compound	symmetry	case	method	remark	result
η-AuSn4	Ccce	-	revTPSS	-	D(E) averaged from about 0.2 eV below to about 0.2 eV above EF 0.447 states/eV per atom
Mn2Co4AlGe	P4/mmm	-	r²SCAN+SOC	-	D(E) averaged from about 0.2 eV below to about 0.2 eV above EF 0.440 states/eV per atom; highest spin moment of any atom 3.106 μ_B; largest absolute orbital contribution to an atom's magnetic moment 0.015 μ_B
Ga2Al2N3As	Cm	keeping the Ga2Al2N3P lattice	r2SCAN	-	D(E) averaged from about 0.2 eV below to about 0.2 eV above EF 0.052 states/eV per atom
Sr2CuAuIn4	Amm2	-	WC	-	atomic volume 24.4 A^3/atom
Ni2Pd2Si	Cmmm	-	RPA@r²SCAN	-	heat of formation -0.22 eV atom⁻¹
Mg2MnCdSeTe3	Pm	-	r²SCANh	not the ground state	calculated Eg 2.25 eV
Co3RuPtNi3	Fmmm	-	r2SCAN	-	net magnetic moment μ 1.29 μ_B/atom
W3MoO12	Pmmm	+1.6% biaxial strain in the (010) plane	PBEsol	doubtful: the gap is so narrow that the bands may be inverted	directionally averaged hole effective mass (harmonic mean) 1.737 m_0
Sn3Si5C6Ge2	P3m1	-	rev-vdW-DF2	-	atomic volume 15.1 A^3/atom
PtNi7	P-6m2	keeping the CoNi7 lattice	PBEsol+DMFT	-	calculated Eg 0.00 eV
Pb3GeO8	P2	-4.5% biaxial strain in the (001) plane	HSE06	-	calculated Eg (direct) 0.776 eV
Pt5Cu	Cmmm	-	LDA	doubtful: it includes the strain energy of another functional's geometry	heat of formation -0.05 eV atom⁻¹
Y2O	P-3m1	-	SevenNet-l3i5 (machine-learned potential)	-	elastic constant C44 40.21 GPa; Poisson's ratio from the Hill-averaged bulk and shear moduli 0.268; polycrystalline P-wave velocity 5.227 km/s; aggregate shear-wave velocity VS 2.944 km/s; elastic Debye temperature θD 356.6 K
Mg7Sn	P-6m2	-	r2SCAN	doubtful	D(E) averaged from about 0.2 eV below to about 0.2 eV above EF 0.436 states/eV per atom
tetragonal PbBi2Ta2O9	-	keeping the BaBi2Ta2O9 lattice	r2SCAN	-	calculated Eg 2.20 eV
LaSc3Co4Ge2Si2	I4mm	-3% (001) biaxial strain	r2SCAN	-	atomic volume 16.6 A^3/atom